Computed values

Compound & Method & Work of separation [J/m²] & Shortest distance across [Å] & Contact potential [eV] \\
\hline
ThIr5(10-10) with an In(101) overlayer, fit 3 & r2SCAN+rVV10 & 2.66 & 2.67 & -1.62 \\